DFT results

formula; symmetry; functional; result
orthorhombic NaAuTe; Cmcm, orthorhombic; r2SCAN+rVV10; net moment 0.00 μB per atom
AcPdH3; Pm-3m; linear response in PBEsol; electron-phonon coupling λ 0.32